Calculated properties

1. CuInTe2 in I-42d, (101) surface, ending in Cu over Te and, on the other side, ending in Te over In: r²SCAN+rVV10 average surface energy 0.53 J m-2, half the trace of the mean surface stress tensor (tensile positive) 0.2 N/m
2. hexagonal Ba5V3O12F in P6_3/m, Mo_V: r²SCAN with HSE06 band edges unpaired electron count at charge +1 0.00, unpaired electron count at charge 0 1
3. AgIn2PSe2 in I-4m2, Ag vacancy: DD-RSH-CAM (0/+) donor level above the valence band 0.02 eV, (0/+) donor level below the conduction band 1.09 eV, (−/0) acceptor level above the valence band 0.06 eV, (−/0) acceptor level below the conduction band 1.05 eV
4. τ-manganese aluminum(1 0 0) surface, top layer half a layer of Mn, then Al: r²SCAN atom-projected moment m of the Mn atoms closest to the surface 3.95 μB
5. scheelite-type BaMoO4 in I41/a, F on O's site, in the growth that favours it most: r²SCAN with HSE06 band edges defect formation energy with EF halfway between the VBM and CBM 0.39 eV
6. orthorhombic strontium zirconium trioxide in Pnma, Sr_Zr: HSE06 (3+/4+) transition level above the valence band 0.64 eV, (3+/4+) transition level below the conduction band 4.67 eV
7. triclinic NaP15 in P-1, Se_P, most favourable growth environment for this defect, position 2i, (x, y, z) = (0.11, 0.91, 0.35): r²SCAN+rVV10 with HSE06 band edges charge-state +1 formation energy (EF at the VB maximum) -0.51 eV, charge-state 0 formation energy (EF at the VB maximum) 0.97 eV, charge-state -1 formation energy (EF at the VB maximum) 2.76 eV
8. monoclinic C14H16Ag2F6N6O8S2(2 0 -1) surface in C2/m, top layer F, then C, 2 F, 2 O, S, 2 H, OH, O, H, 2 H, CH2 and 3 C: r²SCAN+rVV10 F surface-atom displacement along the outward normal, referenced to the slab center -0.29 angstrom
9. anti-bixbyite trimagnesium diphosphide(2 1 1) surface, top layer half a layer of Mg2P2, then MgP: r²SCAN average surface energy 1.06 J m-2, height of occupied surface states above the valence-band maximum (VBM) 0.94 eV, bulk CBM minus lowest unoccupied surface-state energy 0.31 eV, half the trace of the mean surface stress tensor (tensile positive) -0.1 N/m
10. wurtzite BeSe in P63mc, N on Se's site, in the growth that favours it most: r²SCAN with HSE06 band edges charge-state 0 formation energy (EF at the VB maximum) 2.46 eV, charge-state -1 formation energy (EF at the VB maximum) 2.65 eV
11. chalcopyrite CuBS2, Cu_i: HSE06 (−/+) transition level above the valence band 2.22 eV, (−/+) transition level below the conduction band 0.55 eV
12. Hg2CdSe3 in Cc, (001) surface, ending in Hg2Cd over 3 Se and, on the other side, ending in 3 Se over Hg2Cd: r²SCAN+rVV10 average surface energy 0.63 J m-2, half the trace of the mean surface stress tensor (tensile positive) 0.8 N/m
13. LaGaTe2 in P21/m, N on Te's site, site 2e at 0.7 0.25 0.42: r²SCAN+rVV10 with HSE06 band edges (−/0) acceptor level above the valence band 0.01 eV, (−/0) acceptor level below the conduction band 1.52 eV
14. rhombohedral platinum ditelluride (PtTe2) in R-3m: r²SCAN+rVV10 monolayer ionization energy 4.90 eV, electron affinity EEA of the free-standing monolayer 4.12 eV, layer height h from lowest to highest nucleus 2.81 angstrom, bulk interlayer spacing 5.97 angstrom, shortest interlayer contact 3.90 angstrom
15. aktashite (Cu6Hg3As4S12), Er_Hg, in the growth limit that most favours this defect: r²SCAN with HSE06 band edges (remark: further charges may be stable) charge-state +1 formation energy (EF at the VB maximum) 1.02 eV, charge-state -1 formation energy (EF at the VB maximum) 2.92 eV
16. half-Heusler ScNiSb(1 1 0) surface in F-43m, top layer ScNiSb, then ScNiSb: r²SCAN Sc surface-atom displacement along the outward normal, referenced to the slab center -0.09 angstrom, Ni surface-atom displacement along the outward normal, referenced to the slab center -0.19 angstrom, Sb surface-atom displacement along the outward normal, referenced to the slab center 0.12 angstrom